Computed values

gallium(III) arsenide (F-43m, no. 216), Ni in an interstitial site at the As core of the sessile vacancy-type Frank partial, Burgers vector 1/3⟨111⟩, line along ⟨110⟩, fault plane (111), lowest core structure found, one defect per 16.0 Å of line
functional: dielectric-dependent r²SCAN hybrid on r²SCAN geometries
remark: the same calculation in r2SCAN missed its lab check in Si; the clean core has a lower form, which was corrected for; includes the potential of a charged line, which depends on the cell
binding energy to the dislocation (positive if they attract, Fermi level at mid-gap, charge +1 at the core and 0 in the bulk): 1.29 eV

zinc(II) selenide (F-43m, no. 216), Zn-site Cu at the 30° Se-core Shockley partial, Burgers vector 1/6⟨112⟩, line along ⟨110⟩, glide plane (111), lowest core structure found, one defect per 16.0 Å of line
functional: HSE06 on r²SCAN geometries
remark: the same calculation in r2SCAN missed its lab check in Si; the core shifts or is rebuilt, so it depends on the defects' spacing; includes the potential of a charged line, which depends on the cell
binding energy to the dislocation (positive if they attract, Fermi level 1.03 eV above the valence band): 0.48 eV
binding energy to the dislocation (positive if they attract, Fermi level 2.31 eV above the valence band): -0.23 eV

carborundum (P63mc, no. 186), F_i at the 30° C-core Shockley partial in the basal plane, 4H polytype, Burgers vector 1/3⟨1-100⟩, line along ⟨11-20⟩, glide plane (0001), core structure: glide set, with its core atoms paired along the line, one defect per 12.3 Å of line
functional: r2SCAN meta-GGA
remark: this method missed its lab check in Si
binding energy to the dislocation (positive if they attract, Fermi level 0.44 eV above the valence band): 3.54 eV
binding energy to the dislocation (positive if they attract, Fermi level 1.85 eV above the valence band): 3.63 eV

elemental silicon (Fd-3m, no. 227), V interstitial at the 90° Shockley partial dislocation, Burgers vector 1/6⟨112⟩, line along ⟨110⟩, glide plane (111), core structure: glide set, with the double-period reconstruction, one defect per 15.4 Å of line
functional: r2SCAN meta-GGA
remark: this method missed its lab check
binding energy to the dislocation (positive if they attract, Fermi level 0.07 eV above the valence band): 0.24 eV
binding energy to the dislocation (positive if they attract, Fermi level 0.59 eV above the valence band): 0.40 eV

indium(III) phosphide (F-43m, no. 216), V_In at the In core of the perfect 60° dislocation, Burgers vector 1/2⟨110⟩, line along ⟨110⟩, glide plane (111), core structure: glide set, with a 5/7 ring and a single period, one defect per 16.7 Å of line
functional: r2SCAN meta-GGA
remark: this method missed its lab check in Si; includes the potential of a charged line, which depends on the cell; a neighbour fills the vacancy at the core or in the bulk
binding energy to the dislocation (positive if they attract, Fermi level 0.22 eV above the valence band): 1.77 eV
binding energy to the dislocation (positive if they attract, Fermi level 0.89 eV above the valence band): 2.50 eV

gallium(III) phosphide (F-43m, no. 216), silicon on the gallium sublattice at the Ga-core 30° Shockley partial dislocation, Burgers vector 1/6⟨112⟩, line along ⟨110⟩, glide plane (111), core structure: glide set, with its core atoms paired along the line, one defect per 15.4 Å of line
functional: r2SCAN meta-GGA
remark: this method missed its lab check in Si; includes the potential of a charged line, which depends on the cell
binding energy to the dislocation (positive if they attract, charge +1): 0.68 eV

germanium (Fd-3m, no. 227), Pb_Ge at the 30° Shockley partial, Burgers vector 1/6⟨112⟩, line along ⟨110⟩, glide plane (111), core structure: glide set, with its core atoms paired along the line, one defect per 16.1 Å of line
functional: r2SCAN meta-GGA
remark: this method missed its lab check in Si
binding energy to the dislocation (positive if they attract, Fermi level 0.09 eV above the valence band): 0.34 eV
binding energy to the dislocation (positive if they attract, Fermi level 0.23 eV above the valence band): 0.34 eV

gold (Fm-3m, no. 225), palladium replacing gold at the 60-degree (1/2)⟨110⟩ dislocation, Burgers vector 1/2⟨110⟩, line along ⟨110⟩, glide plane (111), one defect per 8.7 Å of line
functional: DFT (PBEsol)
remark: the same calculation in r2SCAN missed its lab check in other metals; only the best place tried, as it's hardly bound or is repelled
binding energy to the dislocation (positive if they attract): 0.02 eV

aluminium antimonide (F-43m, no. 216), cadmium on the aluminum sublattice at the Al-core 30° Shockley partial dislocation, Burgers vector 1/6⟨112⟩, line along ⟨110⟩, glide plane (111), core structure: glide set, with its core atoms paired along the line, one defect per 17.5 Å of line
functional: HSE06 on r²SCAN geometries
remark: the same calculation in r2SCAN missed its lab check in Si; includes the potential of a charged line, which depends on the cell
binding energy to the dislocation (positive if they attract, Fermi level 0.28 eV above the valence band): 1.06 eV
binding energy to the dislocation (positive if they attract, Fermi level 1.35 eV above the valence band): 0.12 eV